one-shot HSE06 on r²SCAN+rVV10 orbitals and geometries run on free-standing (001) slab of monoclinic (P21/c) Hf0.5Zr0.5O2 with 2 cation layers, ordering: alternating Hf/Zr planes, surface substitution: O → 2 F, substitutions per face per cell: 2, cell area: 27 Å² (remark: not checked against measurements; the k-mesh can miss a band edge) finished: electron affinity of the surface with the higher vacuum level = 3.86 eV, electron affinity (EA) on the lower-vacuum-level side = 3.80 eV